Q: What does r²SCAN give for tin incorporated on the gallium sublattice in CuAu-ordered Ga0.5Al0.5As in P-4m2, #115 (atomically ordered alloy) (remark: this charge state isn't settled)?
A: The d_NN(Sn–As) at q = 0 is 2.66 Å and the off-centre displacement of the Sn atom at charge 0 is 0.10 Å.

Task: estimate the DD-RSH-CAM result for tin incorporated on the boron sublattice in cubic BAs (remark: this charge state isn't settled).
Answer: d_NN(Sn–As) at q = 0 2.42 Å and off-centre displacement of the Sn atom at charge 0 0.03 Å

Task: estimate the HSE06 result for tin incorporated on the aluminum sublattice in B3 AlAs.
Answer: d_NN(Sn–As) at q = +1 2.58 Å and off-centre displacement of the Sn atom at charge +1 0.04 Å